Calculated properties

With DFT-PBE, we obtain for CoIrNi$_{2}$Cu$_{4}$ [Pc] (2 + 2 superlattice) an E$_{form}$ of 0.0 eV per atom.
Calculations on Ni2In-type FeNiGe with revPBE (remark: doubtful: it includes the strain energy of another functional's geometry) yield an E$_{form}$ of -0.1 eV per atom.